formula  space group  functional  remark  heat of formation [eV/atom]
Ge1 O4 Zn2  No. 65  hybrid DFT (HSE06)  -  -1.6
ordered Ta0.5Nb0.5As1.25P0.75  No. 1  GAM  -  -0.2
ordered Sn0.375Ge0.625  No. 160  hybrid DFT (HSE06)  doubtful: it includes the strain energy of another functional's geometry  0.1
Fe5 Ni1  No. 10  PET-OMat-S (machine-learned potential)  -  0.1